First-principles data

- ZnTe (zinc telluride), H dopant on a Te site (H_Te), charge +1, H relaxed off the site, like an interstitial beside a vacancy, no free-carrier scattering, 1e20 defects/cm³: r²SCAN + T-matrix and Boltzmann transport (remark: this method missed its lab check on dopants that give free carriers; the defect's scattering is probably a little low) average phonon-defect scattering rate at 0.5 THz 0.72 ns⁻¹, average phonon-defect scattering rate at 1 THz 23 ns⁻¹, average phonon-defect scattering rate at 1.5 THz 78 ns⁻¹, average phonon-defect scattering rate at 2 THz 85 ns⁻¹
- Si (elemental silicon), Cu interstitial defect (Cu_i), neutral, 1 unpaired electron, 1e20 defects/cm³: r²SCAN + T-matrix and Boltzmann transport (remark: this method missed its lab check; leaves out scattering by the defect's spin or reorientation; sensitive to a small gap between the defect's levels) average phonon-defect scattering rate at 1 THz 0.38 ns⁻¹, average phonon-defect scattering rate at 1.5 THz 8.7 ns⁻¹, average phonon-defect scattering rate at 2 THz 580 ns⁻¹, average phonon-defect scattering rate at 3 THz 23 ns⁻¹, average phonon-defect scattering rate at 4 THz 54 ns⁻¹, average phonon-defect scattering rate at 6 THz 69 ns⁻¹
- ZnInGaO4 [R3m], Se on O's site, ordered model, (1 Ga + 3 Zn)-coordinated O site, neutral, 1e20 defects/cm³: HSE06 (partly with r²SCAN force constants) + T-matrix and Boltzmann transport (remark: the same calculation in r2SCAN missed its lab check; the real, disordered material conducts heat much less well) average phonon-defect scattering rate at 1.5 THz 3.6 ns⁻¹
- beta-gallia, K dopant on a Ga site (K_Ga), octahedral Ga site, charge -2, no free-carrier scattering, 1e20 defects/cm³: PBEsol (partly with r²SCAN force constants) + T-matrix and Boltzmann transport (remark: the same calculation in r2SCAN missed its lab check on dopants that give free carriers; the defect's scattering is probably a little low; the longest shear waves are probably too slow) average phonon-defect scattering rate at 1 THz 1.0 ns⁻¹
- cubic boron monoarsenide, Fe interstitial defect (Fe_i), charge +1, 3 unpaired electrons, no free-carrier scattering, 1e20 defects/cm³: PBEsol (partly with r²SCAN force constants) + T-matrix and Boltzmann transport (remark: the same calculation in r2SCAN missed its lab check on dopants that give free carriers; leaves out scattering by the defect's spin or reorientation; rough, as its electronic state depends on the k-points; sensitive to a small gap between the defect's levels) average phonon-defect scattering rate at 1.5 THz 0.33 ns⁻¹, average phonon-defect scattering rate at 2 THz 1.3 ns⁻¹, average phonon-defect scattering rate at 3 THz 15 ns⁻¹, average phonon-defect scattering rate at 4 THz 88 ns⁻¹, average phonon-defect scattering rate at 6 THz 86 ns⁻¹, average phonon-defect scattering rate at 8 THz 52 ns⁻¹
- alpha-beryllia, La dopant on a Be site (La_Be), charge +1, no free-carrier scattering, 1e20 defects/cm³: r²SCAN + T-matrix and Boltzmann transport (remark: this method missed its lab check on dopants that give free carriers; the defect's scattering is probably a little low) average phonon-defect scattering rate at 3 THz 500 ns⁻¹, average phonon-defect scattering rate at 4 THz 210 ns⁻¹, average phonon-defect scattering rate at 6 THz 70 ns⁻¹, average phonon-defect scattering rate at 8 THz 91 ns⁻¹, average phonon-defect scattering rate at 12 THz 160 ns⁻¹, average phonon-defect scattering rate at 16 THz 210 ns⁻¹
- Ge (germanium), Cr on a lattice site (Cr_Ge), neutral, 2 unpaired electrons, 1e20 defects/cm³: r²SCAN + T-matrix and Boltzmann transport (remark: this method missed its lab check; leaves out scattering by the defect's spin or reorientation) average phonon-defect scattering rate at 0.5 THz 0.067 ns⁻¹, average phonon-defect scattering rate at 1 THz 1.3 ns⁻¹, average phonon-defect scattering rate at 1.5 THz 11 ns⁻¹, average phonon-defect scattering rate at 2 THz 78 ns⁻¹, average phonon-defect scattering rate at 3 THz 59 ns⁻¹, average phonon-defect scattering rate at 4 THz 11 ns⁻¹
- BN [F-43m], Co on B's site, neutral, 2 unpaired electrons, 1e20 defects/cm³: r²SCAN + T-matrix and Boltzmann transport (remark: this method missed its lab check; leaves out scattering by the defect's spin or reorientation; rough, as its electronic state depends on the k-points; the force constants are rough) average phonon-defect scattering rate at 3 THz 1.2 ns⁻¹, average phonon-defect scattering rate at 4 THz 6.4 ns⁻¹, average phonon-defect scattering rate at 6 THz 310 ns⁻¹, average phonon-defect scattering rate at 8 THz 320 ns⁻¹, average phonon-defect scattering rate at 12 THz 140 ns⁻¹, average phonon-defect scattering rate at 16 THz 140 ns⁻¹
- AlAs (aluminium arsenide), Ni dopant on an Al site (Ni_Al), neutral, 3 unpaired electrons, 1e20 defects/cm³: PBEsol (partly with r²SCAN force constants) + T-matrix and Boltzmann transport (remark: the same calculation in r2SCAN missed its lab check; leaves out scattering by the defect's spin or reorientation) average phonon-defect scattering rate at 0.5 THz 0.018 ns⁻¹, average phonon-defect scattering rate at 1 THz 0.30 ns⁻¹, average phonon-defect scattering rate at 1.5 THz 1.6 ns⁻¹, average phonon-defect scattering rate at 2 THz 8.3 ns⁻¹, average phonon-defect scattering rate at 3 THz 36 ns⁻¹, average phonon-defect scattering rate at 4 THz 44 ns⁻¹
- ZnO (zinc(II) oxide), Ba dopant on a Zn site (Ba_Zn), neutral, 1e20 defects/cm³: HSE06 (partly with r²SCAN force constants) + T-matrix and Boltzmann transport (remark: the same calculation in r2SCAN missed its lab check) average phonon-defect scattering rate at 1.5 THz 130 ns⁻¹, average phonon-defect scattering rate at 2 THz 130 ns⁻¹, average phonon-defect scattering rate at 3 THz 56 ns⁻¹, average phonon-defect scattering rate at 4 THz 52 ns⁻¹
- rutile stannic oxide, Fe dopant on a Sn site (Fe_Sn), charge -1, 5 unpaired electrons, no free-carrier scattering, 1e20 defects/cm³: HSE06 (partly with r²SCAN force constants) + T-matrix and Boltzmann transport (remark: the same calculation in r2SCAN missed its lab check on dopants that give free carriers; the defect's scattering is probably a little low; leaves out scattering by the defect's spin or reorientation) average phonon-defect scattering rate at 1.5 THz 0.35 ns⁻¹, average phonon-defect scattering rate at 2 THz 1.1 ns⁻¹, average phonon-defect scattering rate at 3 THz 6.5 ns⁻¹, average phonon-defect scattering rate at 4 THz 26 ns⁻¹, average phonon-defect scattering rate at 6 THz 17 ns⁻¹, average phonon-defect scattering rate at 8 THz 20 ns⁻¹
- GaAs (gallium(III) arsenide), Au interstitial defect (Au_i), charge +1, no free-carrier scattering, 1e20 defects/cm³: r²SCAN + T-matrix and Boltzmann transport (remark: this method missed its lab check on dopants that give free carriers; the defect's scattering is probably a little low) average phonon-defect scattering rate at 0.5 THz 0.22 ns⁻¹, average phonon-defect scattering rate at 1 THz 50 ns⁻¹, average phonon-defect scattering rate at 1.5 THz 53 ns⁻¹, average phonon-defect scattering rate at 2 THz 69 ns⁻¹, average phonon-defect scattering rate at 3 THz 72 ns⁻¹, average phonon-defect scattering rate at 4 THz 91 ns⁻¹
- α-aluminium oxide, C dopant on an O site (C_O), neutral, 2 unpaired electrons, 1e20 defects/cm³: HSE06 (partly with r²SCAN force constants) + T-matrix and Boltzmann transport (remark: the same calculation in r2SCAN missed its lab check; leaves out scattering by the defect's spin or reorientation) average phonon-defect scattering rate at 2 THz 0.12 ns⁻¹, average phonon-defect scattering rate at 3 THz 0.68 ns⁻¹, average phonon-defect scattering rate at 4 THz 2.3 ns⁻¹, average phonon-defect scattering rate at 6 THz 18 ns⁻¹, average phonon-defect scattering rate at 8 THz 59 ns⁻¹, average phonon-defect scattering rate at 12 THz 80 ns⁻¹
- 4H-SiC [P63mc], Mn on C's site, 4H polytype, quasi-cubic (k) C site, charge +1, 2 unpaired electrons, Mn relaxed off the site, like an interstitial beside a vacancy, no free-carrier scattering, 1e20 defects/cm³: r²SCAN + T-matrix and Boltzmann transport (remark: this method missed its lab check on dopants that give free carriers; the defect's scattering is probably a little low; leaves out scattering by the defect's spin or reorientation) average phonon-defect scattering rate at 2 THz 0.56 ns⁻¹, average phonon-defect scattering rate at 3 THz 4.0 ns⁻¹, average phonon-defect scattering rate at 4 THz 30 ns⁻¹, average phonon-defect scattering rate at 6 THz 250 ns⁻¹, average phonon-defect scattering rate at 8 THz 190 ns⁻¹, average phonon-defect scattering rate at 12 THz 150 ns⁻¹